Calculated properties

Q: What does PBEsol on HSE06 geometries give for Mg-site B complexed with Mg-site Ti in B1 MgO (charge +2, spin 1/2, about C1 symmetry, nucleus: Ti with 6 O at 1.97 to 2.15 Å, part of the defect and with the most spin) (remark: not checked against measurements)?
A: The ⁴⁷Ti QCC is 34.7 MHz.